First-principles data

We ran HSE06 on rhombohedral MgCaSiCO₆ [R3, #146] (remark: doubtful: it includes the strain energy of another functional's geometry) and found that its energy of mixing from CaMgC2O6 and CaMgSi2O6 in the R-3 structure is 124.8 meV/atom.